Calculated properties

Formula, Space group, System, experiment, Functional, Remark, Energy of formation [eV per atom]
WSi2, Fm-3m, -, "WSi2 (tetragonal, I4/mmm): formation enthalpy -92.9 kJ/mol", PET-OMAD-S (machine-learned potential), -, 0.38
GeTaCSn, Pmm2, -, -, PBE, -, 0.55
V2MnCoAs2, R3m, -, -, PBE, -, -0.42
SnCu4P4, #215, -, -, PET-MAD-S 1.6 (machine-learned potential), -, 0.11
Mn2Y2O7, #227, ferromagnetic configuration, -, r2SCAN, doubtful: it includes the strain energy of another functional's geometry, -2.98
InScN2, P-4m2, -, -, PET-OMAD-S (machine-learned potential), -, -0.86
NbAlC2, #156, -, -, PBEsol, -, 0.07
WTeO6, P4/mmm, -, -, SCAN, doubtful: it includes the strain energy of another functional's geometry, -1.54
rock-salt BP, -, -, "BP (phase not stated): formation enthalpy -27.6 kcal/mol (298 K, crystalline, fluorine bomb calorimetry)", SevenNet-l3i5 (machine-learned potential), -, 0.77
TaRuO4, Pmn21, -, -, LDA, doubtful: it includes the strain energy of another functional's geometry, -2.45
ilmenite-type SnZnO3, -, -, -, PBE, -, -1.53
Sn2ZrS3Se3, P3m1, -, -, PBE+D3(BJ), -, -0.79
AlB5N5P, #8, -, -, LDA, doubtful: it includes the strain energy of another functional's geometry, -1.14
Hg4SeTe3, #160, -, -, r2SCAN+D3(BJ), doubtful: it includes the strain energy of another functional's geometry, -0.16
TiZr2HfO8, #12, -, -, WC, doubtful: it includes the strain energy of another functional's geometry, -3.37
Zn2PbSeTe2, #8, -, -, SevenNet-0 (machine-learned potential), -, -0.45
SnSi5Ge6, #5, -, -, PBE, -, 0.07
Ru2PbCaO6, #121, -, -, PBEsol, -, -1.45
VSiCSn, P3m1, -, -, MS2, doubtful: it includes the strain energy of another functional's geometry, 0.71
TaMoS4, #187, -, -, LDA, doubtful: it includes the strain energy of another functional's geometry, -1.20
CoMgO2, #40, -, -, PBE, -, -1.63
Ni4GeSi3, #4, -, -, r2SCAN, -, -0.42
YH2F, #123, -, -, PET-MAD-S 1.6 (machine-learned potential), -, -1.65
Mg2CdZn5O8, R3m, -, -, PBE, -, -1.63